Simulation summary

reaction Rh(CH2CHCHCH2)(Cp)* + O* → Rh(Cp)* + CH2CHCH(CH2)O* on Rh(100)
functional: rev-vdW-DF2
remark: this method missed its lab check; an adsorbate's ring lies on the surface, and has nearly left its metal; the saddle is only one stage's, and another may be higher; a lower path, on which other bonds change too, may exist; DFT didn't follow the whole path
reaction barrier referenced to the separately adsorbed reactants: 2.51 eV